DFT results

Task: estimate the rev-vdW-DF2 result for the reaction Ni(tmeda)(CH3)Cl* → Ni(tmeda)Cl* + CH3* on Al-terminated NiAl(100) (tmeda: tetramethylethylenediamine) (remark: the saddle has no imaginary mode on a rigid slab).
Answer: TS Ni···C distance (bond cleavage) 3.35 Å, net Bader charge of the adsorbate at the transition state -2.30 e and zero-point energy correction to the forward activation energy -0.02 eV

Q: What does rev-vdW-DF2 give for the reaction Ni(tmeda)(C2H5)Cl* → Ni(tmeda)Cl* + C2H5* on Al-terminated Ni2Al3(10-11) (tmeda: tetramethylethylenediamine)?
A: The TS Ni···C distance (bond cleavage) is 3.22 Å, the ν‡ (magnitude of the imaginary frequency, fixed slab) is 155 cm-1, the net Bader charge of the adsorbate at the transition state is -2.69 e and the zero-point energy correction to the forward activation energy is -0.02 eV.